{"formula": "initially bare bixbyite In2O3(111), after adsorbing 6.8 HBr per nm²", "case": "1.78 nm² cell", "xc": "r²SCAN+rVV10", "remark": "a rebuilt layer, which a real surface needn't reach; from a provisional projection", "average Br–In ICOHP of added Br bonded to 1 In [eV]": -5.13, "mean BO(Br–In) by ICOBI, added Br bonded to 1 In": 0.81}